compound  system  theory  remark  result
Al(CH3)Br(a) → Al(CH3)(a) + Br(a) on the W(110) facet  -  r²SCAN+rVV10//rev-vdW-DF2  the same calculation in rev-vdW-DF2 missed its lab check; a bond is so stretched that an adsorbate may be little more than its pieces  reaction barrier measured from the adsorbed reactant 0.05 eV
AlH(N(CH3)2) adsorbed on Al/Co-terminated CoAl(110)  -  rev-vdW-DF2  this method missed its lab check  energy of formation from Al(s), CH4(g), NH3(g) and H2(g) -0.61 eV
the reaction AlCl* + H* → Al* + HCl* on Al-terminated RuAl(100)  -  rev-vdW-DF2  this method puts whole depositions too far uphill  reaction energy at infinite separation of the adsorbed species 1.73 eV
clean Ru(0001)  Cl atom (bonded to 3 Ru of the surface; one of 3 alike) of reacted Si2Cl6 (split into ClSi (on Ru), 3 × Cl (on Ru) and Cl2Si (on Ru)), coverage 0.99 × 10¹⁴ cm⁻²  PBEsol ΔSCF on r²SCAN+rVV10 geometries  not checked against measurements; other products may be lower  Cl 2p3/2 XPS chemical shift referenced to Cl bonded to Si in the free Si2Cl6 molecule after addition of the adsorbate-free surface's work function -2.23 eV